Simulation summary

oxygen-vacancy–hydrogen complex near the interface of an amorphous ZrO2 film on amorphous Al2O3, at a depth of 0.9 Å in amorphous Al2O3 from interface 1 | DFT-r2SCAN (remark: one site in one model; the passivant doesn't stay bonded at the defect; its depth differs with its charge; this method missed its lab check) | O-H bond length (charge state +3): 0.969 Å | harmonic O-H stretch wavenumber (charge state +3): 3711 cm-1 | anharmonic O-H stretch wavenumber (charge state +3): 3542 cm-1 | harmonic O-D stretch wavenumber (charge state +3): 2702 cm-1 | anharmonic O-D stretch wavenumber (charge state +3): 2611 cm-1
an In vacancy with added 3 H near the interface of amorphous HfO2 on amorphous In2O3, 3.0 Å into the amorphous In2O3 from interface 1 | DFT-r2SCAN (remark: one site in one model; this method missed its lab check) | O-H bond length (charge state +6): 0.995 Å | harmonic O-H stretch wavenumber (charge state +6): 3092 cm-1 | anharmonic O-H stretch wavenumber (charge state +6): 2701 cm-1 | harmonic O-D stretch wavenumber (charge state +6): 2251 cm-1 | anharmonic O-D stretch wavenumber (charge state +6): 2049 cm-1
O vacancy with added H near the interface of orthorhombic Hf0.5Zr0.5O2(100) on amorphous SiO2, at a depth of 0.6 Å in amorphous SiO2 from interface 1 | DFT-r2SCAN (remark: one site in one model; the passivant doesn't stay bonded at the defect; this method missed its lab check) | O-H bond length (charge state +3): 0.973 Å | harmonic O-H stretch wavenumber (charge state +3): 3639 cm-1 | anharmonic O-H stretch wavenumber (charge state +3): 3457 cm-1 | harmonic O-D stretch wavenumber (charge state +3): 2649 cm-1 | anharmonic O-D stretch wavenumber (charge state +3): 2552 cm-1
an O vacancy with added 2 H near the interface of amorphous SiO2 on β-Ga2O3(-201), 1.0 Å into the β-Ga2O3 from interface 1 | DFT-r2SCAN (remark: one site in one model; the passivant doesn't stay bonded at the defect; its depth differs with its charge; this method missed its lab check) | O-H bond length (charge state +2): 0.976 Å | harmonic O-H stretch wavenumber (charge state +2): 3526 cm-1 | anharmonic O-H stretch wavenumber (charge state +2): 3288 cm-1 | harmonic O-D stretch wavenumber (charge state +2): 2567 cm-1 | anharmonic O-D stretch wavenumber (charge state +2): 2441 cm-1
C replacing O, plus added H, near the interface of an amorphous HfO2 layer on amorphous InGaZnO4, at a depth of 0.9 Å in amorphous InGaZnO4 from interface 1 | DFT-r2SCAN (remark: one site in one model; the passivant doesn't stay bonded at the defect; its depth differs with its charge; this method missed its lab check) | O-H bond length (charge state +7): 0.986 Å | harmonic O-H stretch wavenumber (charge state +7): 3279 cm-1 | anharmonic O-H stretch wavenumber (charge state +7): 2968 cm-1 | harmonic O-D stretch wavenumber (charge state +7): 2387 cm-1 | anharmonic O-D stretch wavenumber (charge state +7): 2224 cm-1
O vacancy decorated with 2 H atoms in the interfacial region of Al2O3 on Ge(001), 0.4 Å into amorphous Al2O3 from interface 1, the upper Ge(001) face against Al2O3 | DFT-r2SCAN (remark: one site in one model; the passivant doesn't stay bonded at the defect; this method missed its lab check) | O-H bond length (charge state 0): 0.962 Å | harmonic O-H stretch wavenumber (charge state 0): 3814 cm-1 | anharmonic O-H stretch wavenumber (charge state 0): 3647 cm-1 | harmonic O-D stretch wavenumber (charge state 0): 2776 cm-1 | anharmonic O-D stretch wavenumber (charge state 0): 2687 cm-1
missing O atom with 2 H atoms added, near the boundary of amorphous HfO2 on amorphous SiO2, at a depth of 1.2 Å in amorphous HfO2 from interface 1 | DFT-r2SCAN (remark: one site in one model; the passivant doesn't stay bonded at the defect; this method missed its lab check) | O-H bond length (charge state +4): 0.985 Å | harmonic O-H stretch wavenumber (charge state +4): 3343 cm-1 | anharmonic O-H stretch wavenumber (charge state +4): 3036 cm-1 | harmonic O-D stretch wavenumber (charge state +4): 2434 cm-1 | anharmonic O-D stretch wavenumber (charge state +4): 2274 cm-1